First-principles data

Q: What does r2SCAN meta-GGA give for ZrY₂N₃ (No. 164)?
A: The plasma energy (minimum over polarisation directions) is 3.57 eV, the second-highest principal plasma energy divided by the highest is 1, the fraction of incident solar radiation absorbed by a flat surface is 46 %, the luminous transmittance in daylight (200 nm film) is 25 %, the LSPR quality factor −ε′/ε″ (λ = 555 nm) is 0.00 and the R(555 nm) is 4 %.